Computed values

DFT-r2SCAN predicts that Co4RhIr (space group Immm) has an electric field gradient Vzz at Co of 4.09 ×10²¹ V/m², an electric field gradient asymmetry η at the cobalt nucleus of 0.00, a magnitude of e²qQ/h at the Co site of 41.6 MHz, a highest ν_NQR(Co) of 8.91 MHz, an electric field gradient Vzz at Rh of -2.76 ×10²¹ V/m² and an electric field gradient asymmetry η at the rhodium nucleus of 0.00.

r2SCAN+rVV10 predicts that Rb2VS3 (space group No. 63) has an average electron effective mass of 2.80 m₀.